Simulation summary

Formula  Space group  Theory  Remark  Energy of formation [eV per atom]
CuSiS$_{3}$  Pmma  rVV10  -  -0.47
Y$_{2}$RhNi  P4/mmm  HSE06  -  -0.71
Sc$_{3}$InGaN$_{5}$  R3m  MS1  -  -1.11
Na$_{2}$Li$_{2}$Cd$_{2}$Se$_{3}$S  C2  PET-MAD-S 1.6 (machine-learned potential)  -  -1.06
Mg$_{2}$RuCd  Imm2  SCAN  doubtful: it includes the strain energy of another functional's geometry  -0.05
SiSbTe3  No. 148  optPBE-vdW  -  -0.12
Zn$_{7}$Sb  P-6m2  r2SCAN+SOC  -  0.17
GaAlNP  Cc  PBEsol  -  -0.64
BaScCu2Si2  P-3m1  r2SCAN  -  -0.55
BaSr2CaO4  Cmmm  r2SCAN  -  -2.93
Sn$_{2}$SiGe$_{4}$C  Cm  MS2  doubtful: it includes the strain energy of another functional's geometry  0.36
lutetium niobate  F-43m  BEEF-vdW  -  -3.04
YScAlN$_{3}$  P3m1  AM05  doubtful: it includes the strain energy of another functional's geometry  -1.71
LiCuS  P6$_{3}$/mmc  PBEsol  -  -0.73
Nb$_{2}$W$_{4}$Mo$_{3}$  P-3m1  r2SCAN  -  -0.04
ordered Ta$_{1.5}$Nb$_{0.5}$Mo  P4/mmm  WC  -  -0.13
Ca$_{2}$Zn$_{2}$O$_{2}$SeTe  P3m1  PBEsol  -  -1.71
Sc2GeSb2Te7  P-3m1  rVV10  -  -0.53
La7Zn  Fm-3m  SevenNet-0 (machine-learned potential)  -  0.00
ordered Mg$_{0.8}$Cd$_{0.2}$S  R3m  PBEsol  -  -1.25
RbSnInBr$_{4}$Cl$_{2}$  C2  PBEsol  -  -1.22
HfAuZn  P-6m2  PET-OMat-S (machine-learned potential)  -  -0.41
Pb$_{2}$AlTaO$_{6}$  R-3  rMS-RPBEl  -  -2.01
Sc2HfO2  Immm  HSE06  -  -2.19